Within MACE-MPA-0 (machine-learned potential), a neutral Si vacancy (site 5 of 5) in Si4C in Imm2 (30-atom cell, C-rich) (remark: doubtful: it relaxed to a cell whose proportions differ from the given one's by over 8%) is found to have an E_form of 1.06 eV. Within r²SCAN+D3(BJ), the neutral Te vacancy (V_Te) in ScTeI in P3m1, #156 (27-site supercell) is found to have a calculated widest band gap in the vicinity of the Fermi level of 0.865 eV and a calculated HOMO-LUMO energy gap ΔEHL of 0.000 eV. Within r²SCAN+rVV10+SOC, a neutral Y interstitial in La3Y2Sn3 in P63/mcm (32-atom cell) is found to have an electronic DOS in a window of about ±0.4 eV centered on the Fermi energy of 0.867 states/eV per atom. Within DFT-r2SCAN, a Mn substitutional on Co (Mn_Co) (9-fold site) in ZrCoZn in P31m, #157 (substituted fraction x = 1/9) is found to have a length of lattice vector a of 6.883 angstrom, a c-axis lattice parameter of 3.336 angstrom, an average distance from the dopant site to its 9 nearest neighbors of 2.649 angstrom and a relative variation of the volume per atom of 0.275 %. Within DFT-HSE06, the neutral O vacancy (V_O) (site 3 of 5) in AgBiW₂O₈ in C2/m, #12 (24-site supercell) is found to have a calculated widest band gap in the vicinity of the Fermi level of 1.947 eV and a calculated HOMO-LUMO energy gap ΔEHL of 1.947 eV. Within DFT-PBEsol, a neutral Pd-on-La antisite (next to 8 Cu and 4 Pd) in La2PdCu3 in Fmmm (36-atom cell) is found to have an electronic DOS in a window of about ±0.4 eV centered on the Fermi energy of 0.590 states/eV per atom. A neutral K antisite on the Ba site (K_Ba) in KBa₂O₆I in R3̄, #148 (30-site supercell) was studied in SCAN0, where its calculated widest band gap in the vicinity of the Fermi level equals 4.456 eV, its calculated HOMO-LUMO energy gap ΔEHL equals 0.740 eV, its cell spin magnetic moment equals 1 μ_B and its largest local spin magnetic moment μ_spin equals 0.220 μ_B. Within r²SCAN+rVV10, a (001) slab of V₂WSi₆ in C222, #21 (12.7 Å thick layer) is found to have a magnetic moment per atom of 0.18 Bohr magnetons per atom. Within HISS, ScTi₂Ga₄ in I4/mmm, #139 is found to have an electronic DOS in a window of about ±0.2 eV centered on the Fermi energy of 0.430 states/eV per atom. Within HISS, the (110) surface of FrRbMnF6 in F-43m (9.4 Å film) is found to have a calculated Eg of 6.45 eV. A Zr substitutional on Ti (Zr_Ti) in Ti₂Ga in I4/mmm, #139 (substituted fraction x = 1/18) was studied in DFT-r2SCAN, where its length of lattice vector a equals 3.201 angstrom, its c-axis lattice parameter equals 9.624 angstrom, its average distance from the dopant site to its 14 nearest neighbors equals 2.995 angstrom and its relative variation of the volume per atom equals 1.640 %. Within DFT-HSE06, a (010) slab of SrCuMnSe₃ in P2₁/m, #11 (3.9 Å thick layer) is found to have a magnetic moment per atom of 0.67 Bohr magnetons per atom.